r²SCAN+U predicts that monoclinic VLiSi2O6 [No. 15] has a heat of formation of -2.9 eV/atom.

r²SCAN+rVV10 predicts that rhombohedral Ca2AsBr [No. 166] has a ρ_calc of 3.51 g/cc and a cohesive energy of 4.05 eV/atom.

r²SCAN+rVV10 gives tetragonal Ta2CaNa2O7 [No. 139] a ρ_calc of 5.96 g/cc and a cohesive energy of 6.38 eV/atom.

DFT (r2SCAN) predicts that orthorhombic U3B2N3 [No. 65] (remark: the magnetic order is undecided) has a net magnetization of 0.0 Bohr magnetons per atom.